{"formula": "a single B adatom on Co(0001)", "xc": "RPBE", "nearest Co neighbor distance in the transition-state geometry of the most favorable hop [Å]": 1.86, "adatom z coordinate at the saddle point of the easiest hop, with the clean surface's topmost atom at z = 0 [Å]": 1.18, "Bader charge at the transition state for the most favourable hop [e]": -0.16, "abs(m_s) of the adatom from Hirshfeld partitioning, saddle point of the lowest-barrier hop [μB]": 0.15}